Relaxed structures from a DFT study of the reaction O-AlMe2* + Me2NNH2 → O-AlMe(NHNMe2)* + CH4 (co-reactant's ligand exchange; following O-H* + AlMe3 → O-AlMe2* + CH4; the grafted Al is bonded to one O and one OH of the surface) on α-cristobalite SiO2(101) with 4.9 single silanols per nm²

They can include metastable forms, forms that only their symmetry keeps from distorting, and reference structures, such as a clean host or a free molecule. Many lattices were held, and may come from another functional. Learned potentials proposed many of the starting structures, and made any amorphous part.

A slab (1 Al, 3 C, 25 H, 2 N, 64 O and 32 Si atoms), relaxed in r2SCAN+rVV10 with the first 40 atoms held:
127
Lattice="12.8567 0 0 -2.0524 12.6918 0 0 0 25" pbc="T T F"
H 7.08 2.814 6
H 3.353 5.987 6
H -0.375 9.16 6
H 8.755 12.333 6
H 1.73 0.184 6.474
H 10.859 3.357 6.474
H 7.132 6.53 6.474
H 3.405 9.703 6.474
O 5.86 1.102 7.332
O 2.133 4.275 7.332
O 11.262 7.448 7.332
O 7.535 10.621 7.332
Si 6.589 2.542 7.355
Si 2.862 5.715 7.355
Si -0.866 8.888 7.355
Si 8.264 12.061 7.355
Si 2.254 0.295 7.843
O 9.267 0.518 7.774
Si 11.383 3.467 7.843
O 5.539 3.691 7.774
Si 7.656 6.64 7.843
O 1.812 6.864 7.774
Si 3.929 9.813 7.843
O 10.941 10.037 7.774
O 0 2.816 7.898
O 9.129 5.989 7.898
O 5.402 9.162 7.898
O 1.675 12.335 7.898
Si 5.232 0.017 8.345
O 2.383 1.84 8.29
Si 1.505 3.19 8.345
O 11.512 5.013 8.29
Si 10.634 6.363 8.345
O 7.785 8.186 8.29
Si 6.907 9.536 8.345
O 4.058 11.358 8.29
O 7.806 2.577 8.414
O 4.078 5.75 8.414
O 0.351 8.923 8.414
O 9.481 12.096 8.414
Si 5.381 4.898 8.843
Si 1.648 8.064 8.848
Si 9.103 1.714 8.858
O 10.407 2.672 8.867
O 6.684 5.851 8.864
O 2.953 9.016 8.865
Si 10.78 11.237 8.854
O -0.776 12.194 8.865
O 5.251 0.637 9.83
O 1.544 3.803 9.842
O 10.667 7.008 9.821
O 6.915 10.225 9.807
O 5.199 4.349 10.348
O 1.433 7.456 10.328
O 10.581 10.646 10.344
O 8.9 1.13 10.355
O 9.285 5.277 11.22
O 5.425 8.598 11.172
Si 4.571 0.413 11.274
O 0.102 2.128 11.258
Si 0.893 3.543 11.293
Si 10.013 6.727 11.261
Si 6.239 10.012 11.254
O 1.684 11.719 11.274
O 3.625 1.688 11.579
O -0.127 4.755 11.625
O 8.955 7.894 11.61
O 5.274 11.219 11.681
Si 1.928 7.692 11.85
Si 9.391 1.284 11.89
Si 5.679 4.607 11.868
Si 11.073 10.818 11.88
O 10.881 0.711 12.096
O 7.147 3.991 12.129
O 3.408 7.077 12.066
O -0.32 10.192 12.107
O 5.814 6.182 12.229
O 2.072 9.258 12.186
O 9.461 2.85 12.304
Si 4.932 7.532 12.286
O -1.663 12.381 12.276
O 5.726 0.418 12.404
Si 12.425 1.073 12.373
Si 8.713 4.277 12.366
O 11.175 6.763 12.385
O 7.419 9.922 12.364
Si 1.216 10.627 12.397
O 2.022 3.547 12.456
Si -0.361 5.901 12.747
Si 8.725 9.048 12.728
Si 3.408 2.762 12.779
O 4.622 3.846 12.82
O 0.907 6.902 12.829
O 10.01 10.026 12.817
O 8.412 0.457 12.879
Si 4.962 12.288 12.938
O 5.106 8.285 13.745
H 4.649 10.078 13.746
O 8.957 4.968 13.828
O -0.244 1.737 13.854
H 6.208 2.438 13.891
O 1.501 11.19 13.857
O 4.421 11.007 13.984
H 9.878 4.971 14.131
H 6.002 8.253 14.116
H 0.636 1.633 14.239
O 3.248 2.038 14.211
O -0.726 5.2 14.176
O 8.35 8.347 14.155
H 8.706 7.466 14.316
H -0.308 4.352 14.365
H 3.986 1.446 14.519
H 7.896 2.337 14.451
C 6.861 2.092 14.684
N 6.721 0.631 14.826
Al 2.827 11.258 14.972
N 5.364 0.351 15.279
H 8.715 0.371 15.457
H 6.58 2.576 15.626
C 7.708 0.174 15.83
H 2.768 8.948 16.045
H 5.533 11.799 16.008
H 5.293 0.718 16.229
C 2.765 9.975 16.429
H 7.556 0.718 16.769
H 1.85 10.077 17.023
H 3.608 10.06 17.122

A slab (1 Al, 3 C, 25 H, 2 N, 64 O and 32 Si atoms), relaxed in r2SCAN+rVV10 with the first 40 atoms held:
127
Lattice="12.8567 0 0 -2.0524 12.6918 0 0 0 25" pbc="T T F"
H 7.08 2.814 6
H 3.353 5.987 6
H -0.375 9.16 6
H 8.755 12.333 6
H 1.73 0.184 6.474
H 10.859 3.357 6.474
H 7.132 6.53 6.474
H 3.405 9.703 6.474
O 5.86 1.102 7.332
O 2.133 4.275 7.332
O 11.262 7.448 7.332
O 7.535 10.621 7.332
Si 6.589 2.542 7.355
Si 2.862 5.715 7.355
Si -0.866 8.888 7.355
Si 8.264 12.061 7.355
Si 2.254 0.295 7.843
O 9.267 0.518 7.774
Si 11.383 3.467 7.843
O 5.539 3.691 7.774
Si 7.656 6.64 7.843
O 1.812 6.864 7.774
Si 3.929 9.813 7.843
O 10.941 10.037 7.774
O 0 2.816 7.898
O 9.129 5.989 7.898
O 5.402 9.162 7.898
O 1.675 12.335 7.898
Si 5.232 0.017 8.345
O 2.383 1.84 8.29
Si 1.505 3.19 8.345
O 11.512 5.013 8.29
Si 10.634 6.363 8.345
O 7.785 8.186 8.29
Si 6.907 9.536 8.345
O 4.058 11.358 8.29
O 7.806 2.577 8.414
O 4.078 5.75 8.414
O 0.351 8.923 8.414
O 9.481 12.096 8.414
Si 5.38 4.898 8.844
Si 1.643 8.064 8.843
Si 9.103 1.715 8.859
O 10.407 2.672 8.866
O 6.683 5.851 8.865
O 2.954 9.009 8.868
Si 10.782 11.238 8.851
O -0.775 12.196 8.864
O 5.261 0.639 9.829
O 1.56 3.807 9.838
O 10.667 7.009 9.82
O 6.931 10.186 9.825
O 1.373 7.455 10.313
O 10.593 10.653 10.342
O 8.904 1.138 10.36
O 5.191 4.36 10.352
O 0.119 2.112 11.226
O 9.291 5.273 11.217
O 5.438 8.592 11.244
Si 4.6 0.383 11.276
Si 0.907 3.526 11.283
Si 10.024 6.722 11.265
Si 6.29 9.988 11.292
O 1.752 11.666 11.263
O 3.624 1.631 11.599
O -0.123 4.726 11.62
O 8.973 7.888 11.629
O 5.337 11.215 11.689
Si 1.91 7.647 11.821
Si 9.407 1.291 11.892
Si 5.672 4.588 11.876
O 3.386 6.988 11.933
Si 11.102 10.826 11.872
O 10.899 0.716 12.085
O 7.148 3.984 12.112
O -0.29 10.192 12.081
O 2.086 9.201 12.2
O 9.471 2.856 12.313
O 5.777 6.155 12.294
Si 4.875 7.494 12.275
O -1.631 12.389 12.272
O 5.761 0.406 12.401
Si 12.444 1.072 12.356
O 2.033 3.516 12.449
Si 8.71 4.279 12.361
O 11.195 6.74 12.379
O 7.459 9.881 12.407
Si 1.251 10.591 12.387
Si -0.356 5.864 12.749
Si 3.41 2.721 12.782
O 4.631 3.797 12.821
O 0.921 6.857 12.832
Si 8.79 9.032 12.772
O 10.044 10.052 12.813
O 8.436 0.468 12.893
Si 4.999 12.28 12.938
O 4.927 8.29 13.718
H 4.671 10.066 13.731
O -0.225 1.761 13.828
O 8.916 4.983 13.822
O 1.532 11.165 13.844
H 6.212 2.418 13.927
O 4.452 10.996 13.972
H 9.833 5.031 14.136
H 0.65 1.647 14.222
O 3.241 2.015 14.224
O -0.713 5.15 14.171
H 8.545 7.382 14.246
O 8.632 8.342 14.229
H -0.376 4.255 14.3
H 3.973 1.42 14.532
H 7.903 2.323 14.475
H 4.676 7.828 14.523
C 6.872 2.068 14.713
N 6.742 0.606 14.842
Al 2.863 11.225 14.952
N 5.389 0.31 15.297
H 8.741 0.354 15.459
H 6.594 2.542 15.661
C 7.738 0.143 15.835
H 2.573 8.889 15.948
H 5.575 11.765 15.996
H 5.314 0.676 16.247
C 2.825 9.876 16.357
H 7.585 0.672 16.783
H 3.776 9.78 16.894
H 2.059 10.085 17.112

A slab (1 Al, 3 C, 25 H, 2 N, 64 O and 32 Si atoms), relaxed in r2SCAN+rVV10 with the first 40 atoms held:
127
Lattice="12.8567 0 0 -2.0524 12.6918 0 0 0 25" pbc="T T F"
H 7.08 2.814 6
H 3.353 5.987 6
H -0.375 9.16 6
H 8.755 12.333 6
H 1.73 0.184 6.474
H 10.859 3.357 6.474
H 7.132 6.53 6.474
H 3.405 9.703 6.474
O 5.86 1.102 7.332
O 2.133 4.275 7.332
O 11.262 7.448 7.332
O 7.535 10.621 7.332
Si 6.589 2.542 7.355
Si 2.862 5.715 7.355
Si -0.866 8.888 7.355
Si 8.264 12.061 7.355
Si 2.254 0.295 7.843
O 9.267 0.518 7.774
Si 11.383 3.467 7.843
O 5.539 3.691 7.774
Si 7.656 6.64 7.843
O 1.812 6.864 7.774
Si 3.929 9.813 7.843
O 10.941 10.037 7.774
O 0 2.816 7.898
O 9.129 5.989 7.898
O 5.402 9.162 7.898
O 1.675 12.335 7.898
Si 5.232 0.017 8.345
O 2.383 1.84 8.29
Si 1.505 3.19 8.345
O 11.512 5.013 8.29
Si 10.634 6.363 8.345
O 7.785 8.186 8.29
Si 6.907 9.536 8.345
O 4.058 11.358 8.29
O 7.806 2.577 8.414
O 4.078 5.75 8.414
O 0.351 8.923 8.414
O 9.481 12.096 8.414
Si 5.378 4.891 8.847
Si 9.104 1.718 8.859
O 10.408 2.675 8.865
O 6.679 5.85 8.867
Si 1.653 8.063 8.852
O 2.953 9.022 8.865
Si 10.783 11.239 8.858
O -0.776 12.198 8.864
O 5.233 0.694 9.804
O 1.519 3.839 9.822
O 10.656 7.004 9.826
O 6.902 10.192 9.819
O 5.182 4.291 10.335
O 1.483 7.448 10.338
O 8.91 1.162 10.366
O 10.616 10.674 10.367
Si 4.553 0.49 11.247
O 0.032 2.2 11.237
O 9.147 5.374 11.23
O 1.68 11.786 11.239
Si 0.821 3.615 11.251
Si 9.954 6.781 11.255
O 5.405 8.608 11.274
Si 6.218 10.016 11.268
O 3.545 1.719 11.565
O -0.198 4.832 11.563
O 8.95 8.007 11.564
O 5.23 11.243 11.59
Si 9.35 1.385 11.913
Si 5.634 4.558 11.865
Si 1.913 7.742 11.876
Si 11.068 10.901 11.912
O 5.764 6.141 12.15
O 2.041 9.322 12.118
O 10.827 0.791 12.179
O 7.095 3.95 12.169
O 3.375 7.131 12.217
O -0.317 10.323 12.216
O 9.475 2.961 12.27
O -1.714 12.473 12.28
O 5.725 0.547 12.353
Si 12.376 1.166 12.387
O 1.962 3.66 12.4
Si 8.643 4.336 12.378
O 11.094 6.786 12.407
Si 4.933 7.505 12.358
O 7.403 10.006 12.372
Si 1.251 10.71 12.387
Si 3.303 2.815 12.731
Si -0.413 5.946 12.721
Si 8.713 9.126 12.715
O 4.557 3.835 12.835
O 0.829 6.976 12.81
O 9.999 10.1 12.838
Si 4.956 12.326 12.783
O 8.299 0.621 12.87
O -0.227 1.878 13.837
O 8.873 5.047 13.834
O 1.657 11.306 13.814
O 5.234 8.075 13.867
H 6.171 8.238 14.072
O 8.329 8.371 14.115
O 4.575 11.595 14.148
H 0.69 1.843 14.152
O 2.955 2.095 14.152
H -0.418 4.277 14.214
H 9.778 5.001 14.173
O -0.681 5.206 14.152
H 8.649 7.466 14.225
H 3.429 1.289 14.39
H 4.052 9.052 14.942
Al 3.021 11.331 14.906
H 3.452 6.839 15.155
N 2.166 8.493 15.226
H 1.738 6.473 15.422
N 3.248 9.42 15.477
H 0.677 9.932 15.554
C 2.548 7.16 15.673
H 0.17 8.239 15.688
C 0.969 8.946 15.916
H 4.733 0.789 16.285
H 3.52 9.375 16.472
C 2.698 12.405 16.501
H 2.722 7.126 16.765
H 1.108 8.98 17.012
H 1.754 12.173 17.006
H 3.499 12.276 17.238

A slab (1 Al, 3 C, 25 H, 2 N, 64 O and 32 Si atoms), relaxed in r2SCAN+rVV10 with the first 40 atoms held:
127
Lattice="12.8567 0 0 -2.0524 12.6918 0 0 0 25" pbc="T T F"
H 7.08 2.814 6
H 3.353 5.987 6
H -0.375 9.16 6
H 8.755 12.333 6
H 1.73 0.184 6.474
H 10.859 3.357 6.474
H 7.132 6.53 6.474
H 3.405 9.703 6.474
O 5.86 1.102 7.332
O 2.133 4.275 7.332
O 11.262 7.448 7.332
O 7.535 10.621 7.332
Si 6.589 2.542 7.355
Si 2.862 5.715 7.355
Si -0.866 8.888 7.355
Si 8.264 12.061 7.355
Si 2.254 0.294 7.843
O 9.266 0.518 7.774
Si 11.383 3.467 7.843
O 5.539 3.691 7.774
Si 7.656 6.64 7.843
O 1.812 6.864 7.774
Si 3.929 9.813 7.843
O 10.942 10.037 7.774
O 0 2.816 7.898
O 9.129 5.989 7.898
O 5.402 9.162 7.898
O 1.675 12.335 7.898
Si 5.232 0.017 8.345
O 2.383 1.84 8.29
Si 1.505 3.19 8.345
O 11.512 5.013 8.29
Si 10.634 6.363 8.345
O 7.785 8.186 8.29
Si 6.907 9.536 8.345
O 4.058 11.358 8.29
O 7.806 2.577 8.414
O 4.078 5.75 8.414
O 0.351 8.923 8.414
O 9.48 12.096 8.414
Si 1.644 8.065 8.84
Si 9.104 1.716 8.864
O 10.408 2.673 8.865
Si 5.378 4.896 8.857
O 6.682 5.848 8.866
O 2.956 9.009 8.871
Si 10.786 11.239 8.858
O -0.775 12.201 8.863
O 5.228 0.673 9.815
O 1.535 3.841 9.817
O 10.661 6.998 9.826
O 6.96 10.148 9.835
O 1.363 7.464 10.311
O 8.908 1.157 10.371
O 5.176 4.378 10.376
O 10.648 10.665 10.363
O 0.069 2.146 11.193
Si 0.847 3.564 11.241
O 9.215 5.321 11.238
Si 4.602 0.418 11.279
Si 9.989 6.746 11.266
O 5.462 8.54 11.282
Si 6.294 9.94 11.285
O 1.793 11.675 11.27
O 3.571 1.615 11.64
O -0.193 4.757 11.573
O 8.974 7.951 11.604
O 5.299 11.169 11.573
Si 1.892 7.647 11.819
Si 9.366 1.343 11.92
Si 5.632 4.58 11.919
Si -1.741 10.882 11.905
O 3.36 6.988 11.951
O 10.858 0.768 12.144
O 7.106 3.976 12.152
O 2.053 9.191 12.241
O -0.266 10.298 12.204
O 9.457 2.912 12.314
Si 4.844 7.491 12.343
O -1.668 12.452 12.282
O 5.799 0.48 12.355
Si 12.407 1.136 12.361
O 1.991 3.593 12.382
Si 8.66 4.311 12.388
O 5.725 6.137 12.371
O 11.153 6.754 12.395
O 7.437 9.894 12.431
Si 1.309 10.635 12.431
Si -0.396 5.868 12.729
Si 3.324 2.757 12.762
O 4.584 3.77 12.849
O 0.887 6.859 12.825
Si 8.795 9.067 12.774
O 10.043 10.095 12.825
Si 5.011 12.231 12.778
O 8.354 0.53 12.882
O -0.208 1.877 13.801
O 8.864 5.033 13.841
O 4.765 8.193 13.824
H 5.124 9.086 13.944
O 1.709 11.2 13.864
H 0.699 1.819 14.14
O 4.612 11.429 14.099
O 2.943 2.118 14.208
H -0.453 4.201 14.215
H 9.77 5.045 14.18
O -0.686 5.139 14.16
H 8.509 7.393 14.218
O 8.667 8.345 14.218
H 3.558 1.52 14.651
H 3.03 8.535 14.735
H 0.753 9.269 15.048
Al 3.066 11.451 14.972
H 0.913 7.496 15.295
H 5.292 1.269 15.622
C 1.169 8.485 15.677
N 2.654 8.647 15.69
C 4.931 0.351 16.107
H 3.025 6.602 16.082
N 3.088 9.946 16.107
H 4.378 7.726 16.434
H 3.914 0.537 16.476
C 3.304 7.574 16.492
H 0.824 8.604 16.705
H 5.561 0.252 17
H 2.787 10.055 17.07
H 2.953 7.667 17.519

A slab (1 Al, 3 C, 25 H, 2 N, 64 O and 32 Si atoms), relaxed in r2SCAN+rVV10 with the first 40 atoms held:
127
Lattice="12.8567 0 0 -2.0524 12.6918 0 0 0 25" pbc="T T F"
H 7.08 2.814 6
H 3.353 5.987 6
H -0.375 9.16 6
H 8.755 12.333 6
H 1.73 0.184 6.474
H 10.859 3.357 6.474
H 7.132 6.53 6.474
H 3.405 9.703 6.474
O 5.86 1.102 7.332
O 2.133 4.275 7.332
O 11.262 7.448 7.332
O 7.535 10.621 7.332
Si 6.589 2.542 7.355
Si 2.862 5.715 7.355
Si -0.866 8.888 7.355
Si 8.264 12.061 7.355
Si 2.254 0.294 7.843
O 9.266 0.518 7.774
Si 11.383 3.467 7.843
O 5.539 3.691 7.774
Si 7.656 6.64 7.843
O 1.812 6.864 7.774
Si 3.929 9.813 7.843
O 10.942 10.037 7.774
O 0 2.816 7.898
O 9.129 5.989 7.898
O 5.402 9.162 7.898
O 1.675 12.335 7.898
Si 5.232 0.017 8.345
O 2.383 1.84 8.29
Si 1.505 3.19 8.345
O 11.512 5.013 8.29
Si 10.634 6.363 8.345
O 7.785 8.186 8.29
Si 6.907 9.536 8.345
O 4.058 11.358 8.29
O 7.806 2.577 8.414
O 4.078 5.75 8.414
O 0.351 8.923 8.414
O 9.48 12.096 8.414
Si 10.78 11.238 8.842
Si 9.107 1.722 8.85
O 10.408 2.678 8.864
Si 5.373 4.887 8.865
O 6.679 5.843 8.866
Si 1.65 8.068 8.859
O 2.959 9.013 8.865
O -0.778 12.196 8.868
O 5.296 0.669 9.811
O 1.546 3.858 9.811
O 10.653 6.999 9.828
O 6.896 10.147 9.844
O 10.564 10.639 10.328
O 8.953 1.148 10.354
O 5.165 4.308 10.363
O 1.423 7.544 10.37
Si 4.591 0.392 11.231
O 0.024 2.221 11.163
Si 0.863 3.614 11.241
O 9.11 5.391 11.227
O 1.778 11.654 11.154
Si 9.956 6.773 11.259
Si 6.257 9.938 11.313
O 5.5 8.505 11.362
O 3.544 1.591 11.507
O -0.137 4.831 11.587
O 8.988 8.021 11.593
O 5.255 11.158 11.655
Si 11.077 10.886 11.838
Si 9.384 1.406 11.892
Si 5.585 4.477 11.924
Si 1.894 7.759 11.91
O 3.349 7.101 12.111
O -0.316 10.287 12.09
O 10.859 0.816 12.219
O 9.493 2.981 12.234
O 7.084 3.913 12.165
O -1.681 12.47 12.159
Si 12.423 1.163 12.293
O 5.672 6.04 12.324
O 2.023 9.307 12.343
O 5.73 0.428 12.381
O 1.988 3.539 12.394
Si 8.621 4.336 12.367
O 11.099 6.75 12.405
Si 4.886 7.449 12.441
O 7.449 9.985 12.414
Si 1.23 10.722 12.38
Si -0.403 5.936 12.742
O 8.335 0.633 12.833
Si 3.288 2.608 12.75
O 0.832 6.967 12.849
Si 8.775 9.129 12.754
O 10.031 10.158 12.846
Si 5.021 12.308 12.785
O 4.56 3.625 12.852
O 1.445 11.52 13.739
O -0.046 1.819 13.765
O 8.867 5.027 13.829
H 0.931 1.918 13.858
O 4.986 8.06 13.939
O 2.87 1.746 14.041
H 9.784 5.003 14.139
O -0.733 5.186 14.156
H 8.687 7.463 14.249
H 5.827 8.427 14.23
O 8.544 8.417 14.198
H -0.286 4.347 14.308
O 4.887 11.687 14.272
H 4.021 11.337 14.511
Al 3.107 0.149 14.837
H -0.95 11.395 14.754
H -0.108 0.736 15.122
H 9.775 11.232 15.312
N -0.622 12.128 15.376
N 0.258 0.1 15.864
H 5.297 0.845 16.003
C 9.992 11.822 16.203
C 4.365 0.362 16.316
H 9.099 12.367 16.513
H 1.401 1.646 16.691
H 2.583 12.096 16.776
C 0.626 0.952 17.016
H 10.359 11.174 16.998
H 3.953 0.985 17.121
H 12.6 1.501 17.346
H 1.015 0.309 17.804
